Calculated properties

Q: What does r²SCAN give for an O atom (bonded to 1 In, 1 Ga and 2 Zn; 3.99 Å from the defect) at interstitial H (charge -1; as H on metal; nearest metals Zn at 1.6 Å, Ga at 1.8 Å, Zn at 2.9 Å, Ga at 3.0 Å and Ga at 3.3 Å) in non-crystalline In–Ga–Zn oxide with [In]:[Ga]:[Zn] = 1:1:2 (remark: such values missed their lab check; a learned potential made the glass; usually not the lowest form at this charge; includes a lasting rearrangement of the glass)?
A: The ¹⁷O quadrupolar coupling constant C_Q is 3.19 MHz and the electric-field-gradient (EFG) asymmetry η is 0.32.

Q: What does RPBE//r2SCAN+rVV10 give for the reaction Zr* + 4 F* + 2 Zn(C2H5)2(g) → Zr vacancy + ZrF2(C2H5)2(g) + 2 ZnF(C2H5)(g) at a top Zr atom (originally bonded to 6 F) on ZrF<sub>4</sub> in the amorphous phase (1.39 nm² supercell) (remark: r2SCAN+rVV10 missed its lab check on which materials etch; one site of one small amorphous model)?
A: The total reaction energy per atom removed is 3.86 eV.

Q: What does r2SCAN+rVV10 on rescaled rev-vdW-DF2 geometries give for a single Sc_Si defect 0.4 Å beneath the Si-terminated TaSi<sub>2</sub>(10-12) surface (remark: the same calculation in rev-vdW-DF2 missed its lab check on pure metals)?
A: The E<sub>f</sub>(Sc_Si) with respect to solid Sc and Si is 0.00 eV and the segregation energy relative to the equivalent site 4.2 Å below the surface (negative if this site is favored) is -1.40 eV.

Q: What does HSE06-D3(BJ)//r2SCAN+rVV10 give for the etch step (*O)3Si(OSi(CH3)3) + HF(g) + HF(g) → (*O)3SiF + HF(g) + Si(CH3)3(OH)(g) (HF replacing OSi(CH3)3, with a second HF as the proton's relay) on amorphous SiO<sub>2</sub> surface with OSiMe3 and OH coverages of 2.1 and 2.1 nm⁻², respectively (scission of the 1.59 Å bond at the Si with starting Si-O bonds of 1.59, 1.61, 1.65 and 1.65 Å, in-plane cell area 1.45 nm²) (remark: not checked against measurements; one patch of a glass that a learned potential made; one site of one small amorphous model)?
A: The total adsorption energy of the two co-adsorbed reactants (negative for exothermic adsorption) is -0.87 eV.

Task: estimate the r2SCAN+rVV10 result for polar orthorhombic (Pca21) HfO<sub>2</sub> with Y on 3.12% of the cation sites and P on 3.12% of the cation sites (fully relaxed, single Hf<sub>30</sub>YPO<sub>64</sub> SQS) (remark: not checked against measurements).
Answer: ⟨ε<sub>∞</sub>⟩ 4.64

Q: What does PBE0-D3(BJ)/SMD//B3LYP-D4 with no outer waters and a literature proton hydration energy give for the loss of H⁺ and H<sub>2</sub>O from [Cd(C<sub>4</sub>H<sub>5</sub>O<sub>6</sub>)(H<sub>2</sub>O)<sub>6</sub>]⁺ to give [Cd(C<sub>4</sub>H<sub>4</sub>O<sub>6</sub>)(H<sub>2</sub>O)<sub>5</sub>] in water (ligand, in any protonation state: L-tartrate) (remark: the same calculation in ωB97M-V/SMD missed its lab check; the method's mean absolute error on like measurements is 4.1 log units)?
A: The acid dissociation constant (pKa) at 25 °C is 1.5.

Task: estimate the r²SCAN result for boron substituting for carbon next to germanium substituting for silicon in 4H-silicon carbide (4H structure, net charge -1, at the C position with 4 Si atoms 1.89 Å away and the Si position with 4 C atoms 1.89 to 1.90 Å away) (remark: such values missed their lab check).
Answer: average change in carbon 1s binding energy from its perfect-crystal value for 3 atoms 2.5 Å from the defect center (initial-state approximation) -0.40 eV, average change in carbon 1s binding energy from its perfect-crystal value for 2 atoms 3.2 Å from the defect center (initial-state approximation) -0.46 eV and average change in carbon 1s binding energy from its perfect-crystal value for 3 atoms 3.9 Å from the defect center (initial-state approximation) -0.48 eV

Task: estimate the r2SCAN + harmonic transition-state theory result for the •Si≡O3 defect near the interface of SiO<sub>2</sub> on Si-strained Si<sub>0.5</sub>Ge<sub>0.5</sub>(001) (3.6 Å into the amorphous SiO2 from interface 2, total charge 0, reaction: Si-H + HF → Si-F + H2) (remark: one path at one site in one model; only H's modes are counted; no tunnelling; not checked against measurements).
Answer: KIE (k<sub>H</sub>/k<sub>D</sub>) of the reverse reaction at 125 °C 1.4 and KIE (k<sub>H</sub>/k<sub>D</sub>) of the reverse reaction at 400 °C 1.7